Compound  Case  Theory  Remark  Result
gaseous FeOBr⁻  quintet, anion of: bromooxoiron  ωB97X-D3(BJ)  -  Hirshfeld charge on Fe 0.10 e; Hirshfeld charge on O -0.64 e; Hirshfeld charge on Br -0.47 e; spin population (Hirshfeld) of the iron atom 3.54; spin population (Hirshfeld) of the oxygen atom 0.37; spin population (Hirshfeld) of the bromine atom 0.08
gaseous Fe(CO)3(N2)  name: tricarbonyl(dinitrogen)iron  ωB97X-D3(BJ)  -  Hirshfeld charge on Fe 0.02 e; Hirshfeld q$_{min}$(CO ligand) -0.05 e; most positive stockholder (Hirshfeld) charge on a single carbon monoxide ligand -0.03 e; Hirshfeld charge on the dinitrogen ligand 0.11 e; spin population (Hirshfeld) of the iron atom 1.81; min. Hirshfeld spin pop., single carbonyl ligand 0.00
gaseous FeF⁻  quintet, anion of: iron monofluoride  ωB97X-D3(BJ)  -  Hirshfeld charge on Fe -0.56 e; Hirshfeld charge on F -0.44 e; spin population (Hirshfeld) of the iron atom 3.89; spin population (Hirshfeld) of the fluorine atom 0.11
gaseous FeBr⁺  quintet, cation of: iron monobromide  ωB97X-D3(BJ)  -  Hirshfeld charge on Fe 0.95 e; Hirshfeld charge on Br 0.05 e; spin population (Hirshfeld) of the iron atom 3.69; spin population (Hirshfeld) of the bromine atom 0.31
gaseous Fe(chd)(CO)2⁻  doublet, anion of: dicarbonyl(1,3-cyclohexadiene)iron  ωB97X-D3(BJ)  -  Hirshfeld charge on Fe -0.03 e; Hirshfeld charge on the 1,3-cyclohexadiene ligand -0.50 e; Hirshfeld q$_{min}$(CO ligand) -0.25 e; most positive stockholder (Hirshfeld) charge on a single carbon monoxide ligand -0.23 e; spin population (Hirshfeld) of the iron atom 1.15; Hirshfeld spin population on the 1,3-cyclohexadiene ligand -0.04
gaseous FeBr(CO)3⁺  quintet, cation of: bromotricarbonyliron  ωB97X-D3(BJ)  -  Hirshfeld charge on Fe 0.36 e; Hirshfeld charge on Br -0.09 e; Hirshfeld q$_{min}$(CO ligand) 0.22 e; most positive stockholder (Hirshfeld) charge on a single carbon monoxide ligand 0.25 e; spin population (Hirshfeld) of the iron atom 3.51; spin population (Hirshfeld) of the bromine atom 0.32
gaseous FeOCl  name: chlorooxoiron  ωB97X-D3(BJ)  a ground state's spin is unsure  Hirshfeld charge on Fe 0.65 e; Hirshfeld charge on O -0.36 e; Hirshfeld charge on Cl -0.29 e; spin population (Hirshfeld) of the iron atom 4.04; spin population (Hirshfeld) of the oxygen atom 0.86; spin population (Hirshfeld) of the chlorine atom 0.10
gaseous FeI2⁻  quartet, anion of: iron diiodide  ωB97X-D3(BJ)  -  Hirshfeld charge on Fe -0.13 e; Hirshfeld partial charge on each iodine atom -0.44 e; spin population (Hirshfeld) of the iron atom 2.89; Hirshfeld spin population on each I atom 0.06
gaseous FeCl(CO)⁻  triplet, anion of: carbonylchloroiron  ωB97X-D3(BJ)  -  Hirshfeld charge on Fe -0.12 e; Hirshfeld charge on Cl -0.45 e; charge on the carbonyl ligand from Hirshfeld population analysis -0.43 e; spin population (Hirshfeld) of the iron atom 2.51; spin population (Hirshfeld) of the chlorine atom 0.03; Hirshfeld spin population of the CO ligand -0.54
gaseous FeI2⁺  sextet, cation of: iron diiodide  ωB97X-D3(BJ)  a ground state's spin is unsure  Hirshfeld charge on Fe 0.58 e; Hirshfeld partial charge on each iodine atom 0.21 e; spin population (Hirshfeld) of the iron atom 3.88; Hirshfeld spin population on each I atom 0.56
gaseous FeOCl2⁺  sextet, rearranged, cation of: dichlorooxoiron  ωB97X-D3(BJ)  -  Hirshfeld charge on Fe 0.82 e; Hirshfeld charge on O -0.14 e; lowest Hirshfeld (stockholder) charge at any one chlorine centre 0.02 e; maximum Cl partial atomic charge (Hirshfeld) 0.30 e; spin population (Hirshfeld) of the iron atom 4.04; spin population (Hirshfeld) of the oxygen atom 0.37
gaseous FeH(CO)3  name: tricarbonylhydridoiron  ωB97X-D3(BJ)  -  Hirshfeld charge on Fe 0.05 e; Hirshfeld charge on H -0.08 e; Hirshfeld q$_{min}$(CO ligand) -0.01 e; most positive stockholder (Hirshfeld) charge on a single carbon monoxide ligand 0.02 e; spin population (Hirshfeld) of the iron atom 1.12; spin population (Hirshfeld) of the hydrogen atom -0.02
gaseous Fe(C4H6)⁻  quartet, anion of: (butadiene)iron  ωB97X-D3(BJ)  a ground state's spin is unsure  Hirshfeld charge on Fe -0.20 e; Hirshfeld charge on the butadiene ligand -0.79 e; spin population (Hirshfeld) of the iron atom 2.92; Hirshfeld spin population on the butadiene ligand 0.08
gaseous FeCp(SiH3)(CO)2⁻  doublet, anion of: dicarbonyl(cyclopentadienyl)(silyl)iron  ωB97X-D3(BJ)  -  Hirshfeld charge on Fe -0.07 e; net Hirshfeld charge on the C₅H₅ ligand -0.29 e; Hirshfeld partial charge on the silyl ligand -0.26 e; charge per CO ligand (Hirshfeld) -0.19 e; spin population (Hirshfeld) of the iron atom 0.90; Hirshfeld spin population on the Cp ligand 0.14
gaseous Fe(OH)(Me-amd)  name: (N,N'-dimethylacetamidinato)(hydroxo)iron  ωB97X-D3(BJ)  -  Hirshfeld charge on Fe 0.44 e; q$_{Hirshfeld}$(OH) -0.30 e; Hirshfeld charge on the N,N'-dimethylacetamidinato ligand -0.14 e; spin population (Hirshfeld) of the iron atom 3.64; Hirshfeld spin population of the OH ligand 0.16; Hirshfeld spin population on the N,N'-dimethylacetamidinato ligand 0.20
gaseous Fe(dmbd)⁻  sextet, anion of: (2,3-dimethylbutadiene)iron  ωB97X-D3(BJ)  a ground state's spin is unsure; the ion may have a lower form  Hirshfeld charge on Fe -0.17 e; Hirshfeld charge on the 2,3-dimethylbutadiene ligand -0.84 e; spin population (Hirshfeld) of the iron atom 4.51; Hirshfeld spin population on the 2,3-dimethylbutadiene ligand 0.49
gaseous FeF2⁻  quartet, anion of: iron difluoride  ωB97X-D3(BJ)  -  Hirshfeld charge on Fe -0.15 e; Hirshfeld partial charge on each fluorine atom -0.42 e; spin population (Hirshfeld) of the iron atom 2.88; Hirshfeld spin population on each F atom 0.06
gaseous Fe(CO)3(NCMe)  name: (acetonitrile)tricarbonyliron  ωB97X-D3(BJ)  -  Hirshfeld charge on Fe 0.00 e; charge per CO ligand (Hirshfeld) -0.08 e; Hirshfeld charge on the acetonitrile ligand 0.23 e; spin population (Hirshfeld) of the iron atom 1.91; spin population per CO ligand (Hirshfeld) -0.01; Hirshfeld spin population on the acetonitrile ligand 0.11
gaseous FeCl(CO)4  name: tetracarbonylchloroiron  ωB97X-D3(BJ)  -  Hirshfeld charge on Fe 0.01 e; Hirshfeld charge on Cl -0.26 e; Hirshfeld q$_{min}$(CO ligand) 0.03 e; most positive stockholder (Hirshfeld) charge on a single carbon monoxide ligand 0.09 e; spin population (Hirshfeld) of the iron atom 0.90; spin population (Hirshfeld) of the chlorine atom 0.06
gaseous FeF(CO)2⁺  quintet, cation of: dicarbonylfluoroiron  ωB97X-D3(BJ)  -  Hirshfeld charge on Fe 0.65 e; Hirshfeld charge on F -0.24 e; charge per CO ligand (Hirshfeld) 0.29 e; spin population (Hirshfeld) of the iron atom 3.62; spin population (Hirshfeld) of the fluorine atom 0.26; spin population per CO ligand (Hirshfeld) 0.06
gaseous Fe(CO)3(NCMe)⁺  quartet, cation of: (acetonitrile)tricarbonyliron  ωB97X-D3(BJ)  a ground state's spin is unsure  Hirshfeld charge on Fe 0.18 e; charge per CO ligand (Hirshfeld) 0.17 e; Hirshfeld charge on the acetonitrile ligand 0.31 e; spin population (Hirshfeld) of the iron atom 2.77; spin population per CO ligand (Hirshfeld) 0.05; Hirshfeld spin population on the acetonitrile ligand 0.07
gaseous FeCpCl(CO)  name: carbonylchloro(cyclopentadienyl)iron  ωB97X-D3(BJ)  a ground state's spin is unsure  Hirshfeld charge on Fe 0.17 e; net Hirshfeld charge on the C₅H₅ ligand 0.08 e; Hirshfeld charge on Cl -0.32 e; charge on the carbonyl ligand from Hirshfeld population analysis 0.08 e; spin population (Hirshfeld) of the iron atom 1.91; Hirshfeld spin population on the Cp ligand 0.05
gaseous Fe(CO)3(SMe2)  name: tricarbonyl(dimethyl sulfide)iron  ωB97X-D3(BJ)  a ground state's spin is unsure  Hirshfeld charge on Fe -0.06 e; charge per CO ligand (Hirshfeld) -0.08 e; Hirshfeld charge on the dimethyl sulfide ligand 0.28 e; spin population (Hirshfeld) of the iron atom 1.88; spin population per CO ligand (Hirshfeld) 0.01; Hirshfeld spin population on the dimethyl sulfide ligand 0.11
gaseous FeH⁺  quintet, cation of: iron monohydride  ωB97X-D3(BJ)  -  Hirshfeld charge on Fe 1.01 e; Hirshfeld charge on H -0.01 e; spin population (Hirshfeld) of the iron atom 3.91; spin population (Hirshfeld) of the hydrogen atom 0.09